DFT results

* freestanding (101)-oriented tetragonal Hf0.5Zr0.5O2 (P42/nmc) thin film with a thickness of 5 cation layers, indices based on a 3.6 × 3.6 × 5.2 Å unit cell, layered Hf/Zr ordering, 2 adsorbed H2O per face, 45 Å² surface cell: r²SCAN+rVV10 (remark: not checked against measurements; it may have no barrier to the lower form; sensitive to the arrangement of H; only metastable) mean bond distance of OH bridging 3 cations on the side with the lower vacuum level 2.34 Å, mean Bader charge on OH coordinated to 3 cations on the lower-vacuum-level side -0.69 e